Within DFT (PBEsol), Zn5S2Se2Te [C2/m] (remark: without LO-TO splitting) is found to have a highest optical phonon frequency at Γ of 262 cm^-1. Within r2SCAN+D3(BJ), C18H8N4O2 [C2/m] (remark: without LO-TO splitting) is found to have a highest optical phonon frequency at Γ of 3190 cm^-1. CuCPS [R3m] was studied in DFT (PBEsol) (remark: without LO-TO splitting), where its highest optical phonon frequency at Γ equals 1462 cm^-1. Zn2Cd2STe3 [R3m] was studied in PET-OMAD-S (machine-learned potential) (remark: without LO-TO splitting), where its highest optical phonon frequency at Γ equals 276 cm^-1. Within DFT (PBEsol), Ta7Pd6 [R-3m] (remark: without LO-TO splitting) is found to have a highest optical phonon frequency at Γ of 338 cm^-1. Within PET-MAD-S 1.6 (machine-learned potential), Sr4Cd3Ga [Pmm2] (remark: without LO-TO splitting) is found to have a highest optical phonon frequency at Γ of 133 cm^-1. B3P2As [Pmm2] (at 16 GPa) was studied in DFT (PBEsol) (remark: without LO-TO splitting), where its highest optical phonon frequency at Γ equals 874 cm^-1. MnFeCo16 [C2/m] was studied in MACE-MPA-0 (machine-learned potential) (remark: without LO-TO splitting), where its highest optical phonon frequency at Γ equals 231 cm^-1. Within PET-OMat-S (machine-learned potential), Hg3Mn2Se2Te3 [C2/m] (remark: without LO-TO splitting) is found to have a highest optical phonon frequency at Γ of 249 cm^-1. cubic inverse perovskite Sr3SiO was studied in vdW-DF-C09 (remark: without LO-TO splitting), where its highest optical phonon frequency at Γ equals 307 cm^-1. GaIrCr [P3m1] was studied in hybrid DFT (HSE06) (remark: without LO-TO splitting), where its highest optical phonon frequency at Γ equals 282 cm^-1. Within DFT (PBEsol), LiSeO4 [P-1] (remark: without LO-TO splitting) is found to have a highest optical phonon frequency at Γ of 938 cm^-1. GdGaO3 [Cmcm] was studied in SevenNet-0 (machine-learned potential) (remark: without LO-TO splitting), where its highest optical phonon frequency at Γ equals 615 cm^-1. Ir3TiY2 [P4/mmm] was studied in DFT (PBEsol) (remark: without LO-TO splitting), where its highest optical phonon frequency at Γ equals 287 cm^-1. Fe2USi2 [I4/mmm] (+2.25% biaxial strain in the (001) plane) was studied in SevenNet-l3i5 (machine-learned potential) (remark: without LO-TO splitting), where its highest optical phonon frequency at Γ equals 430 cm^-1. Within DFT (PBEsol), BiGd4SbC4 [P4/mmm] (remark: without LO-TO splitting) is found to have a highest optical phonon frequency at Γ of 532 cm^-1.